Calculated properties

Formula & Symmetry & System & Theory & Electron effective mass [m_e] \\
\hline
NaCdPS4 & I-4 & - & TPSS & 0.46 \\
Rb2Na2Au2SbP & Pm & - & rev-vdW-DF2+U & 0.19 \\
rubidium titanium tungsten nitride (Rb2TiWN4) & I-4 & -1% biaxial strain in the (001) plane & HSE06 & 0.56 \\
Al6Te2Se3S & P3m1 & -2% biaxial strain in the (0001) plane & HSE06+D3 & 0.48 \\